Task: estimate the r2SCAN with HSE06's shift result for glassy Sb$_{42}$Se$_{33}$Te$_{25}$ (remark: a learned potential made the glass; this method failed a lab check: Tauc gap, between like materials).
Answer: calculated Tauc gap 0.957 eV

Task: estimate the r2SCAN with HSE06's shift result for glassy Si$_{0.6}$Al$_{0.21}$Zr$_{0.1}$B$_{0.09}$O$_{1.44}$N$_{0.27}$ (remark: a learned potential made the glass).
Answer: calculated Tauc gap 4.94 eV and n at 633 nm 1.659

Q: What does r2SCAN with HSE06's shift give for amorphous Hf51Ti25Si12Ta12 oxide (remark: a learned potential made the glass)?
A: The calculated Tauc gap is 4.49 eV and the n at 633 nm is 2.064.

Q: What does r2SCAN with HSE06's shift give for glassy Zr$_{0.47}$Al$_{0.32}$Hf$_{0.21}$O$_{1.41}$N$_{0.29}$ (remark: a learned potential made the glass)?
A: The calculated Tauc gap is 3.87 eV and the n at 633 nm is 2.177.

Q: What does r2SCAN with HSE06's shift give for glassy Ge$_{37}$S$_{24}$As$_{20}$Se$_{19}$ (remark: a learned potential made the glass; this method failed a lab check: Tauc gap, between like materials)?
A: The calculated Tauc gap is 1.20 eV.

Task: estimate the r2SCAN with HSE06's shift result for amorphous Sb38Ge22Te40 (remark: a learned potential made the glass; this method failed a lab check: Tauc gap, between like materials).
Answer: calculated Tauc gap 0.376 eV

Q: What does r2SCAN with HSE06's shift give for glassy ZrO$_{2}$-SiO$_{2}$ (49 mol% SiO$_{2}$, balance ZrO$_{2}$) (remark: a learned potential made the glass)?
A: The calculated Tauc gap is 5.41 eV and the n at 633 nm is 1.842.

Q: What does r2SCAN with HSE06's shift give for glassy Si$_{0.68}$Ca$_{0.32}$O$_{0.61}$N$_{0.71}$ (remark: a learned potential made the glass)?
A: The calculated Tauc gap is 5.04 eV and the n at 633 nm is 1.844.